When BaIrGe (P4/nmm) (+3% biaxial strain in the (001) plane, other dimensions held) is calculated with DFT-HSE06, the density of states within about 0.2 eV of the Fermi energy is 0.611 states/eV per atom, the ΔE vs. the undeformed cell is 23.19 meV per atom and the mean in-plane stress σ$_{∥}$ (positive = tensile) is 3.958 GPa.
When AuHg$_{2}$BSe$_{4}$ (I-4, #82) is calculated with MACE-MPA-0 (machine-learned potential), the cell volume per atom is 25.1 Å^3/atom.